1. Mo/N-terminated β-Mo2N(001) with adsorbed MoCl5: detailed balance with unit sticking on RPBE//rev-vdW-DF2 (remark: the same calculation in rev-vdW-DF2 missed its lab check on binding energies) base-10 logarithm of the desorption rate constant in s⁻¹ at 200 °C -30.2, base-10 logarithm of the desorption rate constant in s⁻¹ at 300 °C -21.6, base-10 logarithm of the desorption rate constant in s⁻¹ at 400 °C -15.6
2. BHCl2 adsorbed on the Ru(0001) surface: detailed balance with unit sticking on rev-vdW-DF2 (remark: this method missed its lab check on binding energies) base-10 logarithm of the desorption rate constant in s⁻¹ at 200 °C -5.5, base-10 logarithm of the desorption rate constant in s⁻¹ at 300 °C -1.6, base-10 logarithm of the desorption rate constant in s⁻¹ at 400 °C 1.1
3. CH2CHC(O)CHCHCCH adsorbed on the Mo(110) surface: detailed balance with unit sticking on RPBE//rev-vdW-DF2 (remark: the same calculation in rev-vdW-DF2 missed its lab check on binding energies) base-10 logarithm of the desorption rate constant in s⁻¹ at 200 °C -30.9, base-10 logarithm of the desorption rate constant in s⁻¹ at 300 °C -21.7, base-10 logarithm of the desorption rate constant in s⁻¹ at 400 °C -15.3
4. SiCl3CH3 on Si-terminated tetragonal MoSi2(112): detailed balance with unit sticking on optB88-vdW//rev-vdW-DF2 (remark: the same calculation in rev-vdW-DF2 missed its lab check on binding energies) base-10 logarithm of the desorption rate constant in s⁻¹ at 200 °C 10.9, base-10 logarithm of the desorption rate constant in s⁻¹ at 300 °C 11.7, base-10 logarithm of the desorption rate constant in s⁻¹ at 400 °C 12.2
5. atomic F adsorbed on Al-terminated γ-TiAl(110): detailed balance with unit sticking on r²SCAN+rVV10//rev-vdW-DF2 (remark: the same calculation in rev-vdW-DF2 missed its lab check on binding energies; the slab's lower magnetic state isn't used) base-10 logarithm of the desorption rate constant in s⁻¹ at 200 °C -40.1, base-10 logarithm of the desorption rate constant in s⁻¹ at 300 °C -30.6, base-10 logarithm of the desorption rate constant in s⁻¹ at 400 °C -23.9
6. adsorbed C2H2 on the Ru/Si-terminated (110) surface of CsCl-type RuSi: detailed balance with unit sticking on optB88-vdW//rev-vdW-DF2 (remark: the same calculation in rev-vdW-DF2 missed its lab check on binding energies) base-10 logarithm of the desorption rate constant in s⁻¹ at 200 °C -0.8, base-10 logarithm of the desorption rate constant in s⁻¹ at 300 °C 2.3, base-10 logarithm of the desorption rate constant in s⁻¹ at 400 °C 4.5
7. Sc(MeCp)3 adsorbed on Al/Sc-terminated Al3Sc(111): detailed balance with unit sticking on optB88-vdW//rev-vdW-DF2 (remark: the same calculation in rev-vdW-DF2 missed its lab check on binding energies) base-10 logarithm of the desorption rate constant in s⁻¹ at 200 °C 1.5, base-10 logarithm of the desorption rate constant in s⁻¹ at 300 °C 4.5, base-10 logarithm of the desorption rate constant in s⁻¹ at 400 °C 6.7
8. cyclo[CH2CH2CH2CH2CH2]/CoSi2(111) adsorption system (Si-terminated surface): detailed balance with unit sticking on rev-vdW-DF2 (remark: this method missed its lab check on binding energies) base-10 logarithm of the desorption rate constant in s⁻¹ at 200 °C 12.0, base-10 logarithm of the desorption rate constant in s⁻¹ at 300 °C 12.5, base-10 logarithm of the desorption rate constant in s⁻¹ at 400 °C 12.9